| crystal | symmetry | theory | V/N [Å3/atom] |
|---|---|---|---|
| orthorhombic LuMg2B6 | Cmmm, no. 65 | GGA-PBEsol | 10.0 |
| orthorhombic Ag2InSb | Pmm2, no. 25 | PET-OMAD-S (machine-learned potential) | 21.1 |